Simulation summary

Formula, Symmetry, Method, Remark, Ratio of the best direction's lattice thermal conductivity to the worst's at 600 K by the Boltzmann equation in r2SCAN+U, Lattice thermal conductivity in its worst direction at 600 K by the Boltzmann equation in r2SCAN+U [W/(m K)], Mean lattice thermal conductivity in r2SCAN+U at 600 K [W/(m K)]
orthoferrite SmFeO3, Pnma, Boltzmann equation in r²SCAN+U, without scattering by spins, 1.15, 2.92, 3.17
BaCr2O14P4, P-1, Boltzmann equation in r²SCAN+U, without scattering by spins, 1.13, 2.30, 2.45
Cr2O4Si, Fddd, Boltzmann equation in r²SCAN+U, without scattering by spins, 2.91, 3.14, 6.29
orthorhombic FeHoO3, -, Boltzmann equation in r²SCAN+U, without scattering by spins, 1.10, 2.66, 2.80
Ni4O9Ta2, P-3c1, Boltzmann equation in r²SCAN+U, without scattering by spins, 1.04, 3.87, 3.98